## SiO2 on the polar faces of 4H-SiC (model 2), O atom (bonded to 2 Si at 1.61 to 1.62 Å with an angle of 137°; 5.6 Å into the amorphous SiO2 from the interface at the C face (000-1) of 4H-SiC) in a stack
r2SCAN ΔSCF on HSE06 geometries results
remark: atoms' shifts narrowly missed their lab check; one small model of the interface
O 1s binding energy shift relative to the average inside the amorphous SiO2: -0.05 eV

## bare Cu(111), O atom (in C4FeO4; bonded to C; one of 4 alike) of reacted Fe(CO)5 (split into C4FeO4 (on Cu) and CO (on Cu)), coverage 1.14 per nm²
r2SCAN ΔSCF on r2SCAN+rVV10 geometries results
remark: not checked against measurements; other products may be lower
core-level shift (CLS) of O 1s, after addition of the surface's pre-adsorption work function, with respect to the mean over the distinct O atoms bound to C in the free Fe(CO)5 molecule: -3.61 eV
initial-state part of the O 1s shift (relative to O bonded to C in gaseous Fe(CO)5, the mean over its unlike such atoms, after adding the adsorbate-free surface's work function): -0.67 eV
final-state (screening) part of the O 1s shift (relative to O bonded to C in gaseous Fe(CO)5, the mean over its unlike such atoms, after adding the adsorbate-free surface's work function): -2.94 eV

## hydroxyl-terminated α-Al2O3(0001) at a bridging OH coverage of 15.3 nm⁻², O atom (bonded to C and Al; accepting 2 H bonds from O) of intact adsorbed AlMe2(OiPr), surface coverage 0.73 nm⁻²
r2SCAN ΔSCF on r2SCAN+rVV10 geometries results
remark: not checked against measurements
O 1s BE shift (ref. O bound to C and Al in DMAI vapor): -1.54 eV
initial-state part of the O 1s shift (relative to O bonded to C and Al in gaseous AlMe2(OiPr)): -0.63 eV
final-state (screening) part of the O 1s shift (relative to O bonded to C and Al in gaseous AlMe2(OiPr)): -0.91 eV

## monoclinic hafnium dioxide, In_{Hf}-H_{i} pair, charge 0, atom: O with 1 H at 0.98 Å, 2 Hf at 2.16 to 2.25 Å and 1 In at 2.22 Å, 1.0 Å from the defect
PBEsol ΔSCF on r2SCAN geometries results
remark: such values missed their lab check
O 1s XPS chemical shift vs. the equivalent site in the defect-free crystal: 2.00 eV
O 1s core-level binding energy shift relative to the average over O sites in the perfect crystal: 1.77 eV